First-principles data

| compound | space group | system | theory | computed band gap [eV] |
|---|---|---|---|---|
| PbBiHf4N3 | P3m1 | - | DFT-r2SCAN | 0.00 |
| ordered TiSe1.5S0.5 | R-3m | - | DFT-r2SCAN | 0.00 |
| YAlSe2 | R-3m | - | DFT-HSE06 | 0.10 |
| TlF3 | Pnma | - | DD-RSH-CAM with spin-orbit coupling | 5.46 |
| RhAuSn3 | R3m | - | DFT-r2SCAN | 0.00 |
| K2ZnO2 | Ibam | - | DFT-HSE06 | 3.82 |
| RaPdSi | P21/c | - | DFT-r2SCAN | 0.00 |
| Bi12Ga11BO48 | Cmm2 | NM calculation | DFT-HSE06 | 0.88 |
| Mg3OsI8 | P63mc | - | HSE06+D3 | 2.91 |
| Sr3VO4N | P21/c | - | DFT-HSE06 | 4.24 |
| Al2TeO6 | P42/mnm | - | DFT-HSE06 | 4.29 |
| AuTi2(PO4)3 | R-3c | - | DFT-HSE06 | 3.27 |
| Ag11Cd6HfSn5MoTe12Se12 | P1 | - | DFT-HSE06 | 0.34 |
| Sr3Te2Br2 | R-3m | - | DFT-HSE06 | 3.13 |
| PdGa20Sn4O40 | C2/m | - | r²SCANh | 3.15 |
| Ca3PbSnAs2Se2 | P-3m1 | - | DFT-HSE06 | 0.65 |
| Sr12Ga4Al10O32Te | I-4 | - | DFT-HSE06 | 2.37 |
| Ca15HfSn16O48 | R3 | - | B3LYP | 1.99 |
| K2NiO2 | I4/mmm | - | DFT-r2SCAN | 1.87 |
| Li6Cd2ZnSi3Se12 | Pc | - | DFT-HSE06 | 3.59 |
| Si(CN2)2 | P-4n2 | - | DFT-HSE06 | 5.53 |
| ScInF4 | Cmcm | - | DD-r²SCANH with spin-orbit coupling | 5.77 |
| Ru2Se3S | P21 | - | r²SCAN+rVV10 | 0.51 |
| HfMo2O8 | P-3m1 | - | DD-r²SCANH with spin-orbit coupling | 5.94 |